At the r2SCAN shifted to the HSE06 gap level, CaYCuS3 (space group P21/m) shows a refractive index at long wavelengths of 2.42, an electronic permittivity of 5.86, a refractive index at 589 nm of 2.58, a birefringence at long wavelengths of 0.080, a birefringence at 589 nm of 0.118 and an onset of direct absorption at 1 per μm of 2.42 eV.

At the r2SCAN+U shifted to the HSE06 gap level, BaUNbO6 (space group P-31c) shows a refractive index at long wavelengths of 1.98, an electronic permittivity of 3.92, a refractive index at 589 nm of 2.03, a birefringence at long wavelengths of 0.162, a birefringence at 589 nm of 0.181 and a Abbe number of 29.

According to r2SCAN shifted to the HSE06 gap+SOC, WTe2 (space group P-6m2) has a refractive index at long wavelengths of 3.72, an electronic permittivity of 13.8, a refractive index at 589 nm of 4.14, a birefringence at long wavelengths of 0.837, a birefringence at 589 nm of 0.769 and an onset of direct absorption at 1 per μm of 1.14 eV.

At the r2SCAN+rVV10 shifted to the HSE06 gap level, Pb2MgCl6 (space group P42/mnm) shows a refractive index at long wavelengths of 1.93, an electronic permittivity of 3.72, a refractive index at 589 nm of 1.99, a birefringence at long wavelengths of 0.049, a birefringence at 589 nm of 0.052 and a Abbe number of 23.